With DD-PBE0 on HSE06 geometries, we obtain for the B–Si complex (B_Al–Si_Al) in 2H-aluminum nitride (charge 0, spin 1/2, about C1 symmetry, nucleus: Al with 4 N at 1.88 to 1.95 Å, 3.21 Å from the atom with the most spin) a quadrupole coupling eQVzz/h of ²⁷Al of -4.27 MHz and a net spin on the atom (in its Voronoi cell) of 0.022 electrons.
Calculations on the N–Zn complex (N_O–Zn_Al) in alpha-aluminum oxide (charge +1, spin 1/2, about C1 symmetry, nucleus: Al with 6 O at 1.83 to 1.99 Å, 2.87 Å from the atom with the most spin) with HSE06 (remark: this charge is never the stable one) yield a quadrupole coupling eQVzz/h of ²⁷Al of 5.19 MHz, a field-gradient asymmetry η of 0.63, a net spin on the atom (in its Voronoi cell) of 0.007 electrons, a net s spin on the atom (in its PAW sphere) of 0.002 electrons, a net p spin on the atom (in its PAW sphere) of 0.003 electrons and a net d spin on the atom (in its PAW sphere) of 0.002 electrons.